Simulation summary

Calculations on AuReO4 (Cmcm) with DFT (PBE) yield a total magnetic moment per atom of 0.00 μB/atom. With DFT (r2SCAN), we obtain for RaThO3 (Pnma) a density of 8.87 g/cm^3, a signed distance to the hull of all other phases (positive above) of -20 meV atom⁻¹ and an energy of cohesion of 6.75 eV/atom. Calculations on Y2Ir3Ga3 (Im-3m) (spin-restricted) with DFT (r2SCAN) yield a mean atomic volume of 19.3 Å³ per atom. Calculations on uranium nitride bromide (P4/nmm) with DFT (r2SCAN) yield a calculated energy gap of 0.00 eV. With r2SCAN+rVV10, we obtain for GdPtCu2Zn2 (Imm2) a ΔHf of -0.51 eV/atom. With DFT (r2SCAN), we obtain for Ca2Hg3In3 (Im-3m) a density of 8.46 g/cm^3, a signed distance to the hull of all other phases (positive above) of 48 meV atom⁻¹ and a density of states at the Fermi level of 0.48 per eV per atom. Calculations on BaSi2O2N2 (Cmc2_1) with r2SCAN+rVV10 yield a total magnetic moment per atom of 0.00 μB/atom. With r2SCAN+rVV10, we obtain for NiMnO2F2 (Cmmm) a ΔHf of -2.09 eV/atom.